{"compound": "samarium triiodide", "space_group": "Cmcm", "method": "r2SCAN+rVV10", "density [g/cm³]": 5.94, "energy above competing phases [meV/atom]": -171, "lab value": "SmI3 (R-3): density = 5.1 g/cm³"}
{"compound": "GaOF", "space_group": "P-3", "method": "r2SCAN+rVV10", "formation energy [eV per atom]": -2.43}
{"compound": "Ra2P", "space_group": "I4/mmm", "method": "r2SCAN+D4", "magnetic moment [μB per atom]": 0.00}
{"compound": "SrCN2", "space_group": "P63/mmc", "method": "r2SCAN", "formation energy [eV per atom]": -0.98, "lab value": "SrCN2 (phase not stated): formation enthalpy = -72.5 kcal/mol (298 K)"}
{"compound": "Mg₂ZnTe₃O₁₂", "space_group": "P-31m", "method": "r2SCAN", "shear modulus [GPa]": 63, "Young's modulus [GPa]": 160}
{"compound": "strontium dialuminate", "space_group": "C2/c", "method": "HSE06", "magnetic moment [μB per atom]": 0.00}
{"compound": "ScHfAsS2", "space_group": "R-3m", "method": "r2SCAN+D4", "volume [Å³ per atom]": 22.2}
{"compound": "K₄Te₂S", "space_group": "P4₂/mcm", "method": "r2SCAN", "density [g/cm³]": 2.95, "energy above competing phases [meV/atom]": 88, "cohesive energy [eV/atom]": 2.61}